Cs₂TiIBr₄Cl in I4mm | HSE06 (remark: doubtful: it includes the strain energy of another functional's geometry) | energy of mixing from Cs2TiBr4Cl2 and Cs2TiI2Br4 in the I4/mmm structure: 1.684 meV/atom